Simulation summary

| Compound | System | Functional | Remark | Se···Se separation between the attacked centre and the departing atom [Å] | d(Se–O) between the attacked atom and the O from the molecule [Å] | Distance between the attacking molecule's oxygen and the transferring hydrogen [Å] | Se(leaving)–H(transferred) distance [Å] |
|---|---|---|---|---|---|---|---|
| As$_2$Se$_3$ glass | reaction Se-Se + H2O → Se-OH + H-Se of one molecule with one Se-Se bond, at one 2.46 Å bond picked for a low transition state, with the attacked Se bonded to 1 As and 1 Se, and the leaving Se to 1 As and 1 Se at an angle of 80° to the bond, in the product | r²SCAN+rVV10 | a learned potential made the glass | 3.79 | 1.91 | 2.41 | 1.48 |